Simulation summary

Within r²SCAN, Cl2Cs3F6Li2Sc (space group P-3m1) is found to have a ρ of 3.59 g cm⁻³, an energy relative to competing phases of 20 meV/atom and a cohesive energy per atom of 4.42 eV/atom.
BiIn2K2Sb (space group C2/m) was studied in r²SCAN+rVV10, where its ρ equals 5.28 g cm⁻³, its energy relative to competing phases equals 2 meV/atom, its cohesive energy per atom equals 2.54 eV/atom and its Fermi-level density of states equals 0.01 per eV per atom.
Within r²SCAN+rVV10, AsAu2HgP (space group Cmc21) is found to have a ρ of 10.42 g cm⁻³, an energy relative to competing phases of 21 meV/atom and a cohesive energy per atom of 3.07 eV/atom.
Within r²SCAN, B4LaW (space group Cmmm) is found to have a ρ of 8.73 g cm⁻³, an energy relative to competing phases of 37 meV/atom, a cohesive energy per atom of 6.59 eV/atom and a Fermi-level density of states of 0.03 per eV per atom.
NbO6Ta2Y (space group Cmcm) was studied in GGA-PBEsol, where its ρ equals 8.48 g cm⁻³ and its energy relative to competing phases equals -3 meV/atom.
Al3Cu (space group P4/mmm) was studied in GGA-PBEsol, where its ρ equals 4.09 g cm⁻³, its energy relative to competing phases equals 39 meV/atom and its Fermi-level density of states equals 0.30 per eV per atom.
AsCdP3Si2Zn (space group P1) was studied in r²SCAN, where its ρ equals 4.04 g cm⁻³ and its cohesive energy per atom equals 3.42 eV/atom.
Within r²SCAN, AlBa3GeLaO8 (space group P21) is found to have a ρ of 5.77 g cm⁻³, an energy relative to competing phases of 12 meV/atom and a cohesive energy per atom of 5.93 eV/atom.
Within vdW-DF3-opt2, Ca2N (space group R-3m) is found to have a ρ of 2.25 g cm⁻³, an energy relative to competing phases of -75 meV/atom and a Fermi-level density of states of 0.31 per eV per atom.
Na2W2O7 (space group Pnma) was studied in r²SCAN, where its ρ equals 6.27 g cm⁻³, its energy relative to competing phases equals 12 meV/atom and its cohesive energy per atom equals 5.78 eV/atom.
B2ReTa2 (space group P4/mbm) was studied in r²SCAN, where its ρ equals 15.91 g cm⁻³, its energy relative to competing phases equals -37 meV/atom, its cohesive energy per atom equals 7.87 eV/atom and its Fermi-level density of states equals 0.29 per eV per atom.
Within r²SCAN, Hf2O7Sm2 pyrochlore is found to have a ρ of 8.63 g cm⁻³ and an energy relative to competing phases of -37 meV/atom.